DFT results

According to hybrid DFT (HSE06), a (10-11) slab of Ta6Ru7 (R-3m) (8.7-Å-thick slab) has a theoretical band gap of 0.00 eV.

According to SG4, a (110) slab of Ba4PtAg2 (C2/m) (4.5-Å-thick slab) has a work function of 2.17 eV.